According to DFT-PBE, TaSiC$_{2}$ (P6$_{3}$mc) (under an applied pressure of 6 GPa) has a cell volume per atom of 12.1 Å³/atom.

According to DFT (r2SCAN), CuGaSe$_{2}$ (copper gallium diselenide) (P4/mmm) (remark: doubtful: it includes the strain energy of another functional's geometry) has an enthalpy of formation of -0.29 eV atom⁻¹. As measured, CuGaSe2 (I-42d) has a formation enthalpy of -316.6 kJ/mol.

According to GW (G0W0 from PBE), Sr$_{2}$HfSnO$_{6}$ (strontium hafnium tin oxide) (Fm$\bar{3}$m) has a calculated E$_{gap}$ of 5.72 eV.

At the PET-MAD-S 1.6 (machine-learned potential) level, intermetallic NbW$_{2}$Mo (Cmm2) (-3% isotropic strain within the (010) plane) shows a cell volume per atom of 15.8 Å³/atom.

According to DFT (r2SCAN), Y$_{3}$In$_{2}$Al$_{2}$GaN$_{8}$ (Cm) (uniaxially strained by +2.4% along [100]) (remark: doubtful) has a reciprocal of the direction-averaged inverse hole effective mass of 0.703 mₑ.

At the SevenNet-l3i5 (machine-learned potential) level, HfNbNO$_{3}$ (P2$_{1}$) (-1.5% isotropic strain within the (001) plane) shows a strain energy per atom of 6.079 meV atom⁻¹ and a direction-averaged in-plane stress σ$_{ip}$ (positive for tension) of -5.737 GPa.

According to PBE+D3, SrO (strontium oxide) (Fm$\bar{3}$m) (in the BaO lattice) has an incompressibility of 26 GPa. When unstrained SrO (rocksalt, Fm-3m) is measured, the bulk modulus is 86.7 GPa.

According to SevenNet-0 (machine-learned potential), WTa2 (Fmmm) (remark: without LO-TO splitting) has a maximum zone-center phonon frequency (no LO-TO splitting) of 133 cm-1.